PBEsol run on TiCo (Pnma) finished: density of states within about 0.4 eV of the Fermi level = 0.850 states/eV per atom
r²SCAN+SOC run on Hf4Ta3NbN4 (I4mm) finished: formation energy = -1.23 eV/atom
HSE06 run on scandium carbide (Sc4C3) (I-43d, No. 220) finished: Poisson's ratio (Hill average) = 0.242, longitudinal speed of sound in a polycrystal = 7.598 km/s, transverse speed of sound in a polycrystal = 4.435 km/s, elastic Debye temperature = 618.1 K
HSE06 run on SrCuSn2 (Cmcm), (001) surface, 4.5 Å film (remark: doubtful: it includes the strain energy of another functional's geometry) finished: surface energy = 0.74 J/m2
PBEsol run on potassium cadmium bromide (K4CdBr6) (R-3c, No. 167) finished: computed widest gap near the Fermi level = 3.237 eV, computed gap between filled and empty levels = 3.237 eV
r2SCAN run on Ti-Co compound TiCo3 (P6_3/mmc, No. 194), (0001) slab, 6.2 Å film (remark: doubtful) finished: computed band gap = 0.00 eV
LDA run on titanium rhodium silicide (Ti2Rh5Si) (Pbam, No. 55), neutral antisite silicon on the rhodium sublattice (SiRh) (next to 6 Rh, 2 Si and 4 Ti), 32-atom cell, from the pure elements (remark: doubtful: it includes the strain energy of another functional's geometry) finished: formation energy = 0.69 eV
r2SCAN run on BaPt2InSn (P21/m) finished: volume = 24.4 Å³/atom
HSE06 run on lithium thallium zinc selenide (LiTlZnSe2) (C2/m, No. 12), neutral antisite zinc on the thallium sublattice (ZnTl), 30-atom cell, from the pure elements (remark: doubtful: it includes the strain energy of another functional's geometry) finished: formation energy = 1.63 eV
PBEsol run on Sr-Pd-In compound SrPdIn (P-62m, No. 189), (10-10) slab, 13.0 Å film finished: surface energy = 0.84 J/m2
RS-DDH run on Cd4Sn5GeO16 (P-1, No. 2), neutral cadmium-site vacancy (VCd) (site 2 of 2), 26-atom cell finished: computed widest gap near the Fermi level = 2.436 eV, computed gap between filled and empty levels = 2.436 eV, net spin moment of the cell = 2 μB, largest spin moment on one atom = 0.854 μB
HISS run on actinium thallium iodide (AcTlI), neutral iodine-site vacancy (VI) in a sheet, 24-atom cell (remark: doubtful) finished: ionization potential = 3.75 eV